First-principles data

| Crystal | Space group | Theory | Remark | ΔHf [eV atom⁻¹] |
|---|---|---|---|---|
| Pb7S6Se | R-3m, No. 166 | WC | doubtful: it includes the strain energy of another functional's geometry | -0.55 |
| Sr2Pb3 | P4/mbm | optB88-vdW | - | -0.50 |